Task: estimate the DFT-HSE06 result for orthorhombic CuAg2SbTe4 (Cmmm) (remark: doubtful: the cell and its end members may not have kept one structure).
Answer: energy relative to the composition-weighted average of Ag3SbTe4 and Cu3SbTe4 in their C2/m forms 15.62 meV per atom